BaC₅Ga₄ (space group Cmcm, orthorhombic) / r²SCAN+rVV10 / net magnetic moment 0.00 μB per atom